{"compound": "H|Ge1Si1|Cl at −2.5% strain with 20×10¹² holes per cm²", "method": "r²SCAN", "Stark shift of the band gap [meV]": 43, "capacitive effective thickness [nm]": 1.68}
{"compound": "Na3BaAcO4", "space_group": "Cm, no. 8", "method": "r²SCAN", "atomic volume [Å^3/atom]": 18.2}
{"compound": "SnSe with 10^20.3 sodium dopant atoms per cubic centimetre, synthesized at 700 °C with the anion share set to 1", "method": "VASP (PBEsol)", "remark": "in holes, at the solubility limit", "log10 of the doping limit in cm⁻³": 20.87}
{"compound": "MgRh3Te6", "space_group": "P-31c", "method": "r²SCAN", "total magnetic moment per atom [Bohr magnetons per atom]": 0.00}
{"compound": "FeCuSb", "space_group": "P4/nmm", "method": "r²SCAN", "atomic volume [Å^3/atom]": 15.9}
{"compound": "cubic CsSrCl3", "space_group": "Pm-3m, no. 221", "method": "r2SCAN+rVV10", "ΔH_f [eV per atom]": -2.68}
{"compound": "Sc3Si5 on silicon doped at 3 × 10²⁰ cm⁻³ with indium occupying 1/3 of the sites in plane 1", "method": "PBEsol interface lineup with HSE06 bulk band edges including spin-orbit coupling", "electron barrier height [eV]": 0.568}
{"compound": "Li2PbZnO4", "space_group": "Pc, no. 7", "method": "HSE06", "calculated electronic band gap [eV]": 2.46}
{"compound": "AgBaN", "space_group": "I4/mmm, no. 139", "system": "(001) surface plane", "method": "r2SCAN+rVV10", "surface energy γ [J/m²]": 0.65}
{"compound": "Ti2CuSb3", "space_group": "P-4m2, no. 115", "method": "r2SCAN, with faces that PET-OMat relaxed and DFT didn't", "formation energy ΔE_f of a 5 nm nanocrystal, based on slabs optimized with a machine-learning force field alone [eV per atom]": -0.220}
{"compound": "Ba2Y2Rh7", "space_group": "P-3m1, no. 164", "method": "PBE", "total magnetic moment per atom [Bohr magnetons per atom]": 0.00}
{"compound": "CuZnP", "space_group": "Pnma", "system": "(001) surface", "method": "PET-MAD", "transition-state energy for H2O dissociation (MLIP energies and geometries) [eV]": 0.15, "adsorption energy of intact H2O from a machine-learned potential, with geometries optimized by the same potential [eV]": -0.51, "H2O dissociation final-state energy E_FS (adjacent fragments, ML potential energies and geometries) [eV]": 0.05}
{"compound": "B(C(C(F)(F)F)C(F)(F)F)Cl2, 200 °C", "method": "Our DFT code (PBE-D3)", "transition state energy E_TS on the oxide surface [eV]": 0.09, "ΔE_rxn on oxide [eV]": -0.64, "log₁₀ S (selectivity for oxide)": -3.08}
{"compound": "TaOAt2", "space_group": "C2/m", "method": "HSE06+D3", "total magnetic moment per atom [Bohr magnetons per atom]": 0.00}
{"compound": "LaNi2B2C", "space_group": "I4/mmm, no. 139", "system": "H interstitial defect", "method": "r²SCAN", "binding energy for single-H insertion [eV]": -0.68, "relaxation volume of one H interstitial [Å3]": 4.3, "ΔM_tot of the cell on adding one H atom [Bohr magnetons]": 0.00}
{"compound": "Pb3Mg4TiO12", "space_group": "R3, no. 146", "system": "(11-20) surface plane", "method": "band alignment in G0W0 (on r2SCAN's bands)", "IP (G0W0) [eV]": 8.58, "G0W0 electron affinity of the most stable surface [eV]": 5.34}